DFT results

Q: What does r²SCAN give for NaSrBe2Ni6ScAl13O36 (Pm, No. 6) (remark: the magnetic order is undecided)?
A: The net spin moment is 0.1 μB per atom.

Task: estimate the r2SCAN+rVV10 result for CoBi3 (P-3, No. 147) (remark: the magnetic order is undecided).
Answer: net spin moment 0.4 μB per atom

Task: estimate the r²SCAN result for Li2MnN2 (Ibam, No. 72).
Answer: net spin moment 0.0 μB per atom

Q: What does r²SCAN give for Ni5Ga2P (Pbam, No. 55)?
A: The net spin moment is 0.0 μB per atom.

Q: What does r²SCAN give for AlN (Fd-3, No. 203)?
A: The net spin moment is 0.0 μB per atom.

Task: estimate the GGA-PBEsol result for Ba3Os5O15 (P4/mbm).
Answer: net spin moment 0.0 μB per atom

Q: What does r²SCAN give for orthorhombic LaInO3?
A: The net spin moment is 0.0 μB per atom.

Q: What does r²SCAN give for Mn4Cu3Sn (R-3m, No. 166)?
A: The net spin moment is 0.0 μB per atom.

Q: What does r²SCAN give for AgZn2AlO4 (I-42m, No. 121)?
A: The net spin moment is 0.0 μB per atom.

Task: estimate the r2SCAN+rVV10 result for ScSiBi4 (P-1, No. 2).
Answer: net spin moment 0.0 μB per atom

Q: What does r²SCAN give for CoAl2Si (P2_1/m, No. 11)?
A: The net spin moment is 0.0 μB per atom.

Task: estimate the r²SCAN result for YFe2B2 (I4/mmm, No. 139) (remark: the magnetic order is undecided).
Answer: net spin moment 0.6 μB per atom

Q: What does r2SCAN+rVV10 give for ScSb3Te6 (P-3m1, No. 164)?
A: The net spin moment is 0.0 μB per atom.

Task: estimate the r²SCAN result for Ba2Sr2Ca(BO3)3Cl (C2221).
Answer: net spin moment 0.0 μB per atom

Task: estimate the r²SCAN result for Zr2Ir3Pt3 (P4mm, No. 99).
Answer: net spin moment 0.0 μB per atom

Task: estimate the r²SCAN result for YScO2(O2) (Cm, No. 8).
Answer: net spin moment 0.0 μB per atom

Q: What does r2SCAN+U give for Y4MnN5 (C2/m, No. 12)?
A: The net spin moment is 0.0 μB per atom.

Q: What does r²SCAN give for WRuIr2 (P4/mmm, No. 123)?
A: The net spin moment is 0.0 μB per atom.

Task: estimate the HSE result for La2CuTiO6 (Pmc2_1, No. 26).
Answer: net spin moment 0.0 μB per atom

Q: What does r²SCAN give for Ca2RuO5 (P2_1/c, No. 14)?
A: The net spin moment is 0.2 μB per atom.

Q: What does r2SCAN+rVV10 give for ScIn3Se6 (P2_1/m, No. 11)?
A: The net spin moment is 0.0 μB per atom.

Q: What does r²SCAN give for Ga3N2 (P3m1, No. 156)?
A: The net spin moment is 0.0 μB per atom.

Task: estimate the r²SCAN result for Ba3MnIr3O14 (Cm, No. 8).
Answer: net spin moment 0.0 μB per atom

Q: What does r²SCAN give for Co2FeAl (Fm-3m)?
A: The net spin moment is 1.3 μB per atom.
In experiments on it, the saturation moment per atom is 1.24 μB (Heusler).

Task: estimate the r²SCAN result for CaZrO (P-3m1).
Answer: net spin moment 0.0 μB per atom

Q: What does r2SCAN+rVV10 give for Y2SnSe4 (Pmm2, No. 25)?
A: The net spin moment is 0.0 μB per atom.

Task: estimate the r2SCAN+rVV10 result for AgRuS3 (R-3c, No. 167).
Answer: net spin moment 0.0 μB per atom

Task: estimate the r²SCAN result for K2Ba4Hf4RuOsO18 (P2/m, No. 10).
Answer: net spin moment 0.0 μB per atom

Q: What does r²SCAN give for TaV4N5 (P-6m2, No. 187)?
A: The net spin moment is 0.0 μB per atom.

Task: estimate the r2SCAN+rVV10 result for Cu2Bi (Fm-3m, No. 225).
Answer: net spin moment 0.0 μB per atom

Task: estimate the r2SCAN+U result for DyCrTeO6 (P-31c, No. 163) (remark: 4f moments left out).
Answer: net spin moment 0.0 μB per atom

Task: estimate the r²SCAN result for Fe6Al9Ge (P4mm, No. 99).
Answer: net spin moment 0.0 μB per atom